According to PBEsol, BHfN2Cl (#119) has a θ_D from elastic constants of 318.0 K.
At the Stillinger-Weber (force field) level, zinc-blende cadmium sulphide shows a θ_D from elastic constants of 331.6 K. When CdS (P63mc) is measured, the Debye temperature is 215 K (from elastic constants, low-temperature limit, T = 0).